rev-vdW-DF2 run on Pt(CH₃C(O)CHC(CH₂)O)(acac) dissociation to Pt(acac) + CH₃C(O)CHC(CH₂)O (all species adsorbed on Pt(111)), acac: acetylacetonate (remark: DFT didn't follow the whole path; the saddle is mainly another motion than the bond's breaking) finished: Pt-O distance in the transition state (breaking bond) = 3.10 Å, magnitude of the transition state's imaginary frequency (rigid slab) = 88 cm-1, net Bader charge on the adsorbate in the transition state = 0.00 e, zero-point correction to the forward barrier = -0.09 eV